α-quartz SiO2 (P3221), B on Si's site next to a vacancy of O, charge +1, atom: B with 3 O at 1.35 to 1.37 Å, part of the defect by r²SCAN ΔSCF (remark: such values missed their lab check, which had only other elements; an unsure alignment) -> ΔE<sub>B</sub>(B 1s) relative to B_Si (q = -1) 2.14 eV, initial-state B 1s binding-energy shift with respect to the B_Si defect with charge -1 2.00 eV